Calculated properties

Formula, Space group, Case, Method, Remark, Result
Ba2LaRuO6 (barium lanthanum ruthenium oxide), "R-3, No. 148", "Ta(Ba) defect, 1 in 6", r2SCAN, doubtful: a label or description may not fit the structure that was computed, mean distance between the dopant and its 9 nearest neighbours 2.438 angstrom
Ba4Hf3O10 (barium hafnium oxide), "I4/mmm, No. 139", "Pb(Ba) defect (9-fold site), 1 in 8", HSE06, doubtful: the result may have an error that comes from the set-up or the analysis, mean distance between the dopant and its 9 nearest neighbours 2.883 angstrom
Mg13Ag2, P-1, "In substituting for Ag, 1 in 6", r2SCAN, -, mean distance between the dopant and its 9 nearest neighbours 3.059 angstrom; ΔV/V (per-atom volumes) 1.178 %
Ruddlesden-Popper Ba2ZrO4, I4/mmm, "Ta substituting for Ba, 1 in 10", r2SCAN, -, mean distance between the dopant and its 9 nearest neighbours 2.662 angstrom; ΔV/V (per-atom volumes) -0.776 %